When the (113) surface plane of cobalt aluminum silicide Co6AlSi (P4/mmm) is calculated with DFT-r2SCAN, the E_surf is 2.4 J/m².

When PtGeO3 (P21/c) is calculated with DFT-r2SCAN, the theoretical density is 10.03 g cm⁻³, the decomposition energy (negative if stable) is 65 meV/atom, the cohesive energy is 4.84 eV per atom and the total density of states (TDOS) at EF is 0.20 per eV per atom.